formula, symmetry, case, method, remark, substitution energy [eV]
β-Nb₂C, -, "Rh atom occupying a Nb lattice site (Rh_Nb), on 1 of 18 sublattice sites", r2SCAN, -, 1.1
URh2Ge2, Cmme, "Sn substituting for Ge (5-fold site), 1 in 12", PET-OMat-S (machine-learned potential), not the ground state, 0.9